rhombohedral Zr2MoAl3 (R-3m, No. 166); DFT (r2SCAN); PDOS(E_F) of zirconium 4d orbitals per eV per atom of Zr: 1.20; PDOS(E_F) of molybdenum 4d orbitals per eV per atom of Mo: 0.84; PDOS(E_F) of aluminum 3p orbitals per eV per atom of Al: 0.19
orthorhombic Y2Al3 (Immm, No. 71); DFT (r2SCAN); width of the hyperbolic region: 0.00 eV; average interband ε₂ between 800 and 2500 nm: 23
monoclinic Mn3Zn7 (C2/m, No. 12); DFT (r2SCAN); PDOS(E_F) of manganese 3d orbitals per eV per atom of Mn: 0.69; PDOS(E_F) of zinc 3d orbitals per eV per atom of Zn: 0.009
HfZrFeGe2 (C2/m); DFT (r2SCAN); net magnetic moment μ: 0.0 μB/atom